First-principles data

| Formula | Case | Theory | Result |
|---|---|---|---|
| wurtzite AlN doped with 50% Sc on the cation sites | (0001) film, -1% biaxial strain, one Al24Sc24N48 SQS, lowest-barrier unconstrained switching path found, 48 f.u. | r²SCAN+rVV10 | volume per cation site (at the transition state) 23.74 Å³; c/a ratio (at the transition state) 1.457; calculated band gap (at the transition state) 2.5 eV |
| cation-anion co-doped Hf0.5Zr0.5O2 (Y on 6.25% of metal sites, F on 3.12% of anion sites) in the antipolar orthorhombic Pbca phase | fully relaxed, single Hf15Zr15Y2O62F2 SQS | r²SCAN+rVV10 | volume per cation site 33.65 Å³ |